Simulation summary

Formula, Space group, Case, Method, Energy relative to the unstrained cell [meV/atom], "Mean in-plane stress, positive in tension [GPa]"
tetragonal Zr2GeSiO8, #82, "-3% biaxial strain parallel to (001), zero out-of-plane strain", PBE, 35.28, -19.27
trigonal Ge2SbAsTe5, #156, -1% (0001) biaxial strain, rev-vdW-DF2, 1.531, -0.844